{"compound": "aluminum", "system": "slab cut parallel to the (0001) plane, ~12 Å thick, outermost Al replaced by Co", "method": "r2SCAN", "spin polarisation near the Fermi level [%]": -24.49, "highest spin magnetic moment among all atomic sites [Bohr magnetons]": 1.580}
{"compound": "Mg2Zn", "space_group": "P-62m", "method": "PBE", "lattice constant a [Å]": 5.350, "c-axis lattice parameter [Å]": 4.763, "ρ [g/cm^3]": 3.206, "mean nearest-neighbour (NN) spacing [Å]": 2.963, "smallest interatomic separation [Å]": 2.949}
{"compound": "O4SbSc", "space_group": "I-4, No. 82", "system": "Cd substitutional on Sc (Cd_Sc), on 1 of 8 sublattice sites", "method": "PET-OMat-S (machine-learned potential)", "substitution energy [eV]": 7.38}
{"compound": "2H-molybdenum ditelluride", "space_group": "P63/mmc, No. 194", "system": "freestanding sheet, 2-layer stack", "method": "rev-vdW-DF2", "ionization energy [eV]": 5.03, "expt.": "MoTe2 (P63/mmc): ionisation energy 4.9 eV ((0001) face, photoemission)"}
{"compound": "CoSiTi(010) slab", "space_group": "Pnma, No. 62", "system": "5.5 Å thick film", "method": "PBEsol", "surface energy per unit area [J/m²]": 2.76}
{"compound": "Au3CuSn4", "space_group": "P-3m1, No. 164", "system": "In substitutional on Sn (In_Sn) (next to 3 Au and 3 Cu), on 1 of 16 sublattice sites", "method": "PBE+D3(BJ)", "remark": "doubtful: it includes the strain energy of another functional's geometry", "substitution energy [eV]": -0.09}
{"compound": "AlAs2Ga(010) slab", "space_group": "Cm, No. 8", "system": "6.0 Å thick film", "method": "HSE06@PBE", "calculated minimum vertical band gap [eV]": 1.997}
{"compound": "Mg5Se2Te3(100) slab", "space_group": "C2/m, No. 12", "system": "13.7 Å thick film", "method": "PBEsol+D3", "calculated minimum vertical band gap [eV]": 1.214}
{"compound": "Ge3La2Ni3PdZn3", "space_group": "P3m1, No. 156", "method": "PBEsol", "density of states N(E) averaged over approximately EF ± 0.4 eV [states/eV per atom]": 0.517, "mixing energy relative to La2Pd4Zn3Ge3 and La2Ni4Zn3Ge3 in the P6/mmm structure [meV/atom]": 9.013}
{"compound": "rock-salt lead selenide", "method": "r2SCAN", "calculated band-gap energy [eV]": 0.67, "expt.": "band gap 0.27 eV (halite)"}
{"compound": "GeSiO4", "space_group": "Cmmm", "system": "neutral Si vacancy, 24-atom cell", "method": "PBE+D3(BJ)", "remark": "doubtful: the moment doesn't fit the electron count, so bands are partly filled on this k-mesh", "total spin magnetic moment of the cell [Bohr magnetons]": 3.663, "highest spin magnetic moment among all atomic sites [Bohr magnetons]": 0.312}
{"compound": "ferroelectric orthorhombic hafnia(100) slab", "system": "10.4 Å thick film", "method": "WC", "ionization energy [eV]": 7.06}
{"compound": "Ga2C3N6", "space_group": "R-3c", "method": "PBEsol", "lattice constant a [Å]": 5.596, "c-axis lattice parameter [Å]": 27.87, "ρ [g/cm^3]": 3.421, "mean nearest-neighbour (NN) spacing [Å]": 1.372, "mean interatomic distance between gallium and its 6 nearest neighbouring atoms [Å]": 2.063}
{"compound": "2H-VS2", "space_group": "P63/mmc", "system": "sheet, 1 layer", "method": "PBE+D3(BJ)", "ionization energy [eV]": 5.94}
{"compound": "Mg2O3Zn(11-20) slab", "space_group": "P-3m1, No. 164", "system": "4.5 Å thick film", "method": "PBEsol", "ionization energy [eV]": 4.33}
{"compound": "Al3N4Sc", "space_group": "Pm-3m, No. 221", "system": "O substitutional on N (O_N) (next to 6 Al), with 25% oxygen", "method": "r2SCAN", "calculated maximum gap around the Fermi energy [eV]": 1.965, "calculated electronic gap between occupied and empty levels [eV]": 0.000}
{"compound": "NiSb2", "space_group": "Pnnm", "system": "(010) surface, 15.9 Å film", "method": "LDA", "density of states N(E) averaged over approximately EF ± 0.2 eV [states/eV per atom]": 0.480}
{"compound": "GeO8SiZr2", "space_group": "P-4m2, No. 115", "system": "Al substitutional on Zr (Al_Zr), on 1 of 4 sublattice sites", "method": "PBE", "remark": "doubtful: it includes the strain energy of another functional's geometry", "substitution energy [eV]": 4.13}
{"compound": "SrGa2", "space_group": "P6/mmm", "system": "neutral O interstitial, 24-atom cell, Sr-rich", "method": "PBEsol+D3(BJ)", "remark": "doubtful: it includes the strain energy of another functional's geometry", "energy of formation [eV]": -3.38}
{"compound": "HfZr", "space_group": "P-6m2, No. 187", "system": "biaxially strained by -3% in the (0001) plane", "method": "PBEsol", "density of states N(E) averaged over approximately EF ± 0.4 eV [states/eV per atom]": 1.133}
{"compound": "PdNi", "space_group": "R-3m", "system": "(10-10) surface, 3.8 Å film", "method": "PW91", "remark": "doubtful: it includes the strain energy of another functional's geometry", "surface energy per unit area [J/m²]": 1.82}
{"compound": "rock-salt scandium nitride", "space_group": "Fm-3m, No. 225", "method": "r2SCAN", "isotropic shear modulus μ (Hill approximation) [GPa]": 167.4, "E_Hill [GPa]": 397.5, "C11 [GPa]": 415.9, "C12 [GPa]": 109.6, "C44 [GPa]": 177.6, "νH": 0.187}
{"compound": "alpha′-CoFe(110) slab", "system": "7.9 Å thick film", "method": "PBEsol", "E_vac − EF [eV]": 5.01}
{"compound": "Ag2CuSn(010) slab", "space_group": "P21/m, No. 11", "system": "4.5 Å thick film", "method": "LDA", "remark": "doubtful: the k-mesh, or the interpolation on it, may be too coarse", "density of states N(E) averaged over approximately EF ± 0.2 eV [states/eV per atom]": 0.439}
{"compound": "Co2ZnSn", "space_group": "P4/mmm", "system": "(110) surface, 8.6 Å film", "method": "MACE-MPA-0 (machine-learned potential)", "surface energy per unit area [J/m²]": 1.00}
{"compound": "Ni2ScSi2", "space_group": "I4/mmm, No. 139", "system": "neutral Si-on-Ni antisite (Si_Ni), 25-atom cell, chemical potentials of the pure elements", "method": "LDA", "remark": "doubtful: it includes the strain energy of another functional's geometry", "energy of formation [eV]": 0.94}
{"compound": "InGa2AlAs4", "space_group": "P-4m2", "system": "Cd substituting for In, 1 in 4", "method": "HSE06", "remark": "doubtful", "total spin magnetic moment of the cell [Bohr magnetons]": 1}
{"compound": "AlGaIn2Se6", "space_group": "R3, No. 146", "method": "PBE+D4+SOC", "remark": "doubtful", "density of states N(E) averaged over approximately EF ± 0.4 eV [states/eV per atom]": 0.023}
{"compound": "Ge3Mg2O12SnZn2", "space_group": "R3, No. 146", "method": "rigid-ion Morse (force field)", "θD^el [K]": 568.9}
{"compound": "cupric oxide(101) slab", "space_group": "P42/mmc, No. 131", "system": "10.1 Å thick film", "method": "PBEsol", "E_vac − EF [eV]": 5.43, "expt.": "CuO (C2/c): work function 5.34 eV (photoemission)"}
{"compound": "CaHgF2I2", "space_group": "R-3m", "system": "(11-20) surface, 5.9 Å film", "method": "WC", "surface energy per unit area [J/m²]": 0.29}
{"compound": "HfSnGeSiO8", "space_group": "P-1", "method": "RPBE", "ΔEf [eV per atom]": -2.05}